| crystal | symmetry | theory | formation energy [eV/atom] |
|---|---|---|---|
| SrPb3S4 | R-3m | DFT (PBEsol) | -0.97 |